DFT results

- Co3NiCu8 in P-3m1: EAM (force field) volume 11.6 Å³ per atom
- intermetallic Ca₂Rh₃Al in R3̄m: LAK (remark: doubtful: it includes the strain energy of another functional's geometry) energy of formation -0.63 eV per atom
- YSi₂NbO₈ in I4̄: HSE06 theoretical band gap 4.22 eV
- NaLiSe in F-43m: HSE06 theoretical band gap 3.52 eV
- NaCuF6 in R-3m, at 1.5 GPa: AM05 volume 11.4 Å³ per atom
- As₂Te₅ in Fdd2: LDA energy of formation 0.17 eV per atom
- yttrium scandium indium nitride (YScIn₂N₄) in Pmm2, uniaxial [001] strain of -3%: MS1 volume 12.7 Å³ per atom
- yttrium scandium silver sulfide (YScAg₂S₄) in Cmm2: PET-MAD-S 1.6 (machine-learned potential) shear modulus (Hill average) 35.59 GPa, Young's modulus (Hill average) 91.38 GPa, highest zone-centre vibration of the computed cell 322.3 cm⁻¹, energy of mixing from YAgS2 and ScAgS2 in the P-421m structure 4.023 meV/atom, Poisson's ratio (Hill average) 0.284, longitudinal speed of sound in a polycrystal 4.949 km/s
- AuAlTe2 in I-42d: PBEsol (remark: without LO-TO splitting) top optical phonon 307 cm⁻¹
- intermetallic Zn₂Sn in Fm3̄m: LDA+SOC density of states within about 0.2 eV of the Fermi level 0.289 states/eV per atom, mean Fermi velocity 10.79 10⁵ m/s
- intermetallic Nb₂Os₃Sn₂ in R3m: mBEEF energy of formation -0.16 eV per atom
- intermetallic YPd₂Al in P6₃/mmc: vdW-DF-cx volume 18.5 Å³ per atom
- Ga4Se3S5 in P1, -1.2% biaxial strain in the (001) plane: PBEsol (remark: doubtful) mean electronic relative permittivity 8.703, long-wavelength refractive index (mean over directions) 2.950
- intermetallic Ni₂CuAl₃ in P3̄m1: HSE06 (remark: without LO-TO splitting) top optical phonon 337 cm⁻¹
- Ca2PtIn in P4/mmm: r²SCAN energy of formation -0.74 eV per atom
- D03 Cu₃Al, uniaxial [111] strain of -0.75%: r2SCAN+D3(BJ) volume 11.8 Å³ per atom
- VAg2 in P6/mmm: MS2 (remark: not the ground state; doubtful) density of states within about 0.2 eV of the Fermi level 0.598 states/eV per atom, mean Fermi velocity 2.940 10⁵ m/s
- anticotunnite Li₂O, -2.4% biaxial strain parallel to (001): r2SCAN+D3(BJ)-ATM static permittivity 10.6 [observed: unstrained Li2O (Fm-3m): static permittivity 8.8 (polycrystal, 298 K)]
- cubic SrNiO₃: TM volume 11.1 Å³ per atom
- In₄Sn₃GeBi₄ in Cm: PBEsol theoretical band gap 0.00 eV
- Zn₃PI₃ in Pm: HSE06 theoretical smallest direct gap 3.019 eV
- intermetallic Zr₂PdAu in P4/mmm: PBEsol resistivity times mean free path, ρλ (mean over directions) 6.471 10⁻¹⁶ Ω m², resistivity times mean free path, ρλ (in the basal plane) 6.178 10⁻¹⁶ Ω m², resistivity times mean free path, ρλ (along c) 7.147 10⁻¹⁶ Ω m², Poisson's ratio (Hill average) 0.396, longitudinal speed of sound in a polycrystal 4.096 km/s, transverse speed of sound in a polycrystal 1.702 km/s
- zirconium tantalum niobium nitride (ZrTaNb₂N₄) in P3m1: MACE-MPA-0 (machine-learned potential) elastic constant C44 156.8 GPa, Poisson's ratio (Hill average) 0.277, longitudinal speed of sound in a polycrystal 7.590 km/s, transverse speed of sound in a polycrystal 4.213 km/s, elastic Debye temperature 626.0 K
- rubidium sodium magnesium oxide (RbNaMgO₂) in C2/c: HSE12 theoretical smallest direct gap 4.719 eV
- barium strontium lead sulfide (Ba₂SrPbS₄) in P2/m: PBEsol bulk modulus 51 GPa
- intermetallic MgLa₄Ga in P4/mmm: r2SCAN+D4 (remark: doubtful) density of states within about 0.2 eV of the Fermi level 1.292 states/eV per atom
- Sr2CaMgO4 in Cmmm: LDA (remark: doubtful: it includes the strain energy of another functional's geometry) energy of formation -2.97 eV per atom
- titanium palladium germanide (TiPdGe) in P6̄2m, +3.6% biaxial strain parallel to (0001): rev-vdW-DF2 (remark: without LO-TO splitting) top optical phonon 249 cm⁻¹
- TiZn2Si in P4/mmm, -1% biaxial strain in the (001) plane: LDA (remark: without LO-TO splitting) top optical phonon 367 cm⁻¹
- molybdenum tungsten selenide (Mo₃WSe₁₂) in P1̄: r²SCAN (remark: without LO-TO splitting) top optical phonon 282 cm⁻¹
- HfRuIBr₅ in Cm: r2SCAN+D3(BJ) highest zone-centre vibration of the computed cell 248.1 cm⁻¹
- Na₂LaScSeS₃ in Pm: r²SCAN theoretical smallest direct gap 2.257 eV